First-principles data

crystal, symmetry, case, theory, result
trigonal Al₂Ga₂N₃Sb, "P3m1, #156", at 5 gigapascals, PBEsol, electronic DOS in a window of about ±0.2 eV centered on the Fermi energy 0.156 states/eV per atom
orthorhombic Ir₂Nb₃Zr₃, "Pmm2, #25", keeping the Ti₃Nb₃Ir₂ lattice, r²SCAN, average distance from each atom to its closest neighbor 2.590 Å; mean bond length between the Zr site and its 14 nearest neighbours 2.949 Å